First-principles data

* zinc-blende carborundum, Cr_Si defect, charge state +2, free-carrier scattering neglected, defect concentration 1 × 10²⁰ cm⁻³: r2SCAN + T-matrix and Boltzmann transport (remark: this method missed its lab check on dopants that give free carriers; the defect's scattering is probably a little low; may not be converged in the phonon mesh) kL (T = 300 K, boundary scattering length 20 nm) 29.7 W/m·K, kL (T = 300 K, boundary scattering length 100 nm) 66.6 W/m·K, kL (T = 300 K, boundary scattering length 1000 nm) 130 W/m·K
* wurtzite aluminium nitride [P6₃mc, no. 186], Znᵢ defect, charge state +2, free-carrier scattering neglected, defect concentration 1 × 10²⁰ cm⁻³, directionally averaged: HSE06 (partly with r2SCAN force constants) + T-matrix and Boltzmann transport (remark: the same calculation in r2SCAN missed its lab check on dopants that give free carriers; the defect's scattering is probably a little low) kL (T = 300 K, boundary scattering length 20 nm) 25.7 W/m·K, kL (T = 300 K, boundary scattering length 100 nm) 49.2 W/m·K, kL (T = 300 K, boundary scattering length 1000 nm) 74.8 W/m·K
* ZnInGaO4 [R3m], Er on In's site, ordered model, neutral, 1e20 defects/cm³, averaged over directions: HSE06 (partly with r2SCAN force constants) + T-matrix and Boltzmann transport (remark: the same calculation in r2SCAN missed its lab check; the real, disordered material conducts heat much less well) LTC at 300 K with the defect modelled solely by its mass difference ΔM 24.1 W/m·K, lattice thermal conductivity κL at 300 K including only the force-constant perturbation of the defect 24.6 W/m·K
* corundum-type gallium sesquioxide, Sb_Ga defect, charge state +2, free-carrier scattering neglected, defect concentration 1 × 10²⁰ cm⁻³, directionally averaged: r2SCAN + T-matrix and Boltzmann transport (remark: this method missed its lab check on dopants that give free carriers) LTC at 300 K with the defect modelled solely by its mass difference ΔM 15.6 W/m·K
* zinc-blende aluminium arsenide [F-43m, no. 216], Cuᵢ defect, charge state +1, free-carrier scattering neglected, defect concentration 1 × 10²⁰ cm⁻³: r2SCAN + T-matrix and Boltzmann transport (remark: this method missed its lab check on dopants that give free carriers; the defect's scattering is probably a little low) kL (T = 300 K, boundary scattering length 20 nm) 6.78 W/m·K, kL (T = 300 K, boundary scattering length 100 nm) 13.5 W/m·K, kL (T = 300 K, boundary scattering length 1000 nm) 22.3 W/m·K
* β-trisilicon tetranitride, As_N defect, 6h position of the nitrogen sublattice, defect charge +2, arsenic moved off the lattice site as in a vacancy-interstitial complex, 1×10^20 defects per cm³, scattering by free carriers omitted, mean over crystal directions: HSE06 (partly with r2SCAN force constants) + T-matrix and Boltzmann transport (remark: the same calculation in r2SCAN missed its lab check on dopants that give free carriers; the defect's scattering is probably a little low; this method makes the pure crystal's conductivity far too high) kL (T = 300 K, boundary scattering length 20 nm) 15.4 W/m·K, kL (T = 300 K, boundary scattering length 100 nm) 25.5 W/m·K, kL (T = 300 K, boundary scattering length 1000 nm) 37.4 W/m·K
* wurtzite GaN [P63mc], Ta on Ga's site, charge +2, no free-carrier scattering, 1e20 defects/cm³, averaged over directions: HSE06 (partly with r2SCAN force constants) + T-matrix and Boltzmann transport (remark: the same calculation in r2SCAN missed its lab check on dopants that give free carriers; the defect's scattering is probably a little low; from a small supercell, whose images affect the defect strongly) lattice thermal conductivity κL at 300 K including only the force-constant perturbation of the defect 164 W/m·K
* diamond cubic elemental silicon, Hf_Si defect, charge q = 0, with off-site relaxation of Hf, n_def = 1×10²⁰ cm⁻³: HSE06 (partly with r2SCAN force constants) + T-matrix and Boltzmann transport (remark: the same calculation in r2SCAN missed its lab check; from a small supercell, whose images affect the defect strongly) kL (T = 300 K, boundary scattering length 20 nm) 11.5 W/m·K, kL (T = 300 K, boundary scattering length 100 nm) 18.9 W/m·K, kL (T = 300 K, boundary scattering length 1000 nm) 24.6 W/m·K